crystal	system	functional	remark	energy relative to the C adatom [eV]
subsurface interstitial C under the Si-terminated C54-TiSi2(111) surface	axes a < b < c, 1.5 C atoms/nm², most stable site 2.15 to 4.3 Å deep	RPBE on rescaled rev-vdW-DF2 geometries	the same calculation in rev-vdW-DF2 missed its lab check on pure metals; the clean surface is partly reconstructed; reference state: a host atom moved far off its site	1.47